DFT results

V5NaS8 (Cm) was studied in r²SCAN, where its mean atomic volume equals 18 Å3/atom.